Computed values

* chromium aluminum carbide Cr₈Al₃C (space group P422, tetragonal): AM05 (remark: doubtful: it includes the strain energy of another functional's geometry) formation energy 0.32 eV per atom
* Sn₂GeSe₂S (space group Cm, monoclinic): DFT-LDA (remark: doubtful: it includes the strain energy of another functional's geometry) formation energy -0.38 eV per atom
* Cu2ZnPbSe4 (space group I-42m): AM05 (remark: doubtful: it includes the strain energy of another functional's geometry) formation energy -0.30 eV per atom
* Ba-Mg-Ga compound BaMgGa₃ (space group I4̄m2, tetragonal): TM (remark: doubtful: the cell isn't fully relaxed) formation energy -0.42 eV per atom
* cesium aluminum sulfide CsAlS₂ (space group C2/c, monoclinic): r2SCAN meta-GGA formation energy -1.58 eV per atom
* zirconium cobalt germanide Zr₃Co₄Ge₄ (space group Immm, orthorhombic): r2SCAN meta-GGA formation energy -0.58 eV per atom
* Y₄Te₃SeS₃ (space group C2, monoclinic): MACE-MPA-0 (machine-learned potential) formation energy -1.68 eV per atom
* Y-Ru-Al compound Y₅RuAl₄ (space group P4/mmm, tetragonal): AM05 (remark: doubtful: it includes the strain energy of another functional's geometry) formation energy -0.39 eV per atom